Simulation summary

S substituting for O in ordered Hf0.5Zr0.5O2 (Pc) (O position, neighbour shell 2 Hf + 1 Zr averaging 2.11 Å, spin moment 0 μB at q = +4, 1 μB at q = +3, metastable at q = +4) was studied in DD-r2SCAN (remark: it has rearranged away from the named sites; one charge is never the lowest (negative U); the host also self-traps holes; such values missed their lab check), where its vertical absorption energy for exciting a valence band electron to the defect at charge +4 equals 4.02 eV.

Within HSE06, Ti substituting for B in boron nitride (BN) (F-43m) (spin-polarized, total moment 1 μB at charge state 0 and 2 μB at charge state -1) (remark: such energies were too low in their lab check) is found to have a vertical photoionization energy for electron emission from charge state -1 of 0.84 eV and a vertical PL energy, valence band hole captured by the defect at q = -1 of 4.95 eV.

Within HISS, Tc substituting for Ti in rutile titanium(IV) oxide (spin-polarized, total moment 2 μB at charge state -1 and 3 μB at charge state -2) (remark: a lower electronic state was found; depends on the cell's size; such values missed their lab check) is found to have a vertical photoionization energy for electron emission from charge state -2 of 1.89 eV.

Within HSE06, As substituting for O in monoclinic zirconium(IV) oxide (O site in a shell of 3 Zr, mean radius 2.09 Å, charge states +6 and +5 with net moments of 1 μB and 0 μB respectively, the +6 state being metastable) (remark: it has rearranged away from the named sites; one charge is never the lowest (negative U); an unsure charge correction; the host also self-traps holes; such energies were too low in their lab check) is found to have a vertical absorption energy for exciting a valence band electron to the defect at charge +6 of 1.33 eV.

A complex of C substituting for O and La substituting for Hf in monoclinic hafnium(IV) oxide (O site in a shell of 4 Hf, mean radius 2.20 Å, charge states -1 and -2 with net moments of 0 μB and 1 μB respectively, the -2 state being metastable) was studied in r²SCAN (remark: a lower electronic state was found; such energies were too low in their lab check), where its vertical photoionization energy for electron emission from charge state -2 equals 3.37 eV.

An Al interstitial in wurtzite aluminium nitride (spin magnetic moments of 0 and 1 μB in charge states +3 and +2, respectively, metastable in charge state +2) was studied in r²SCAN (remark: one charge is never the lowest (negative U); such energies were too low in their lab check), where its vertical photoionization energy for electron emission from charge state +2 equals 3.43 eV and its vertical PL energy, valence band hole captured by the defect at q = +2 equals 1.47 eV.

C substituting for La in hexagonal lanthanum sesquioxide (spin-polarized, total moment 2 μB at charge state -3 and 1 μB at charge state -4) was studied in HSE06 (remark: the same atoms are lower as another defect; such energies were too low in their lab check), where its vertical photoionization energy for electron emission from charge state -4 equals 2.01 eV.

Within r²SCAN, a complex of a N substitutional and a Se substitutional in c-elemental silicon (spin-polarized, total moment 0 μB at charge state +1 and 1 μB at charge state 0) (remark: depends on the cell's size; such energies were too low in their lab check) is found to have a vertical photoionization energy for electron emission from charge state 0 of 0.08 eV, a vertical PL energy, valence band hole captured by the defect at q = 0 of 0.69 eV and a vertical absorption energy for exciting a valence band electron to the defect at charge +1 of 0.73 eV.